First-principles data

TASK run on O-deficient site (V_O) with 2 H added, close to the a-Al2O3/a-SiO2 interface, 0.6 Å into the a-Al2O3 from interface 1 (remark: one site in one model; shallow levels aren't counted; the passivant doesn't stay bonded at the defect; includes a wider rearrangement of the stack; its depth differs with its charge) finished: preferred charge state for a Fermi level at the valence band top of amorphous Al2O3 = 4 e, equilibrium defect charge in the n-type limit, EF = EC of amorphous Al2O3 = 0.00 e